Within WC, Pd₃Pt₂NiSiGe₂ (Pm, monoclinic) (remark: doubtful: it includes the strain energy of another functional's geometry) is found to have a Pd₃Pt₂NiGe₃–Pd₃Pt₂NiSi₃ mixing energy (Pm endmembers as reference) of 1.578 meV per atom.